First-principles data

crystal	symmetry	system	theory	remark	phonon frequency at 50% cumulative lattice thermal conductivity [THz]	phonon mean free path at 50% cumulative thermal conductivity [nm]
3C-SiC	F-43m	La on Si's site, charge -1, no free-carrier scattering, 1e20 defects/cm³, 300 K, relaxation-time approximation	r²SCAN + T-matrix and Boltzmann transport	this method missed its lab check on dopants that give free carriers; the defect's scattering is probably a little low; may not be converged in the phonon mesh	5.4	120